Simulation summary

* bare buckled-dimer Si(100)-p(2×2) + Cl (10.2 nm⁻²), recoil ejection of SiCl3 from the surface, kick along the outward normal to the group SiCl3 as a whole, which has 1 Si-Si bond to the surface and whose Si lies 1.03 Å below the highest atom, 1.18 nm² cell at 0 K: r2SCAN+rVV10 on r2SCAN geometries (remark: the same calculation in r2SCAN missed its lab check on differences between elements' cohesive energies) E<sub>removal</sub> (neutral SiCl<sub>3</sub> to infinite separation, unrelaxed) 2.94 eV